crystal	symmetry	case	theory	result	measured
Sn2Si4As3P3	-	sheet	DFT-LDA	electron affinity 3.98 eV	-
AgNaClBr	R3m	+2% isotropic strain within the (0001) plane	MACE-MPA-0 (machine-learned potential)	mean atomic volume 25.2 Å³/atom	-
ordered Sc$_{0.5}$Al$_{0.5}$N	P$\bar{3}$m1	-0.75% isotropic strain within the (0001) plane	DFT (PBEsol)	strain energy 2.072 meV atom⁻¹; mean biaxial stress (tension positive) -4.364 GPa	-
AlN	-	-	GW (G0W0 from PBE)	calculated E$_{gap}$ 5.63 eV	band gap 6.28 eV (hexagonal, 0 K)